Computed values

| Compound | Symmetry | System | Theory | Remark | Ionization potential [eV] |
|---|---|---|---|---|---|
| c-silicon(001) surface | - | film thickness: 6.8 Å, termination: H | r2SCAN+rVV10 | - | 5.5 |
| rock-salt RbBr | Fm-3m | (110) surface, 14.5 Å film | LDA | - | 5.3 |
| Sn₂GeSe₆ | C2/m, No. 12 | 2D form, 1 layer thick | r2SCAN+D3(BJ) | - | 6.1 |
| Pb₃SSe₂(001) surface | Immm, No. 71 | 19.6 Å slab | r2SCAN | - | 4.7 |
| MgZn₂O₃ | - | (010)-oriented film, approximately 15 Å thick, {110} in cubic notation, with cadmium replacing the outermost zinc | PBEsol | - | 5.4 |
| α-cristobalite GeO2 | P41212 | (001) surface, 7.3 Å film | PBE | - | 8.1 |
| wurtzite cadmium oxide(112̄0) surface | P6₃mc, No. 186 | 3.6 Å slab | r2SCAN+rVV10 | - | 5.9 |
| CuPt-ordered In₀.₅Ga₀.₅As(112̄0) surface | - | 4.2 Å slab | r2SCAN | - | 5.4 |
| ferroelectric orthorhombic zirconia(100) surface | - | 13.1 Å slab | r2SCAN+rVV10 | doubtful: the cells may differ in a second way, such as a distortion that only some of them made, so their differences needn't come from the stated change | 7.6 |
| thortveitite-type yttrium disilicate(110) surface | - | 16.1 Å slab | LDA | - | 6.7 |
| YNaOS(112̄0) surface | P3m1, No. 156 | 8.5 Å slab | PBEsol | - | 4.8 |
| SiO2 | - | (001) film, about 8 Å thick, with Hf for the outermost Si | PBEsol | - | 2.6 |